Calculated properties

At the HSE06 level, CsLiAg2Br4 (space group I222) shows a calculated band gap of 3.42 eV.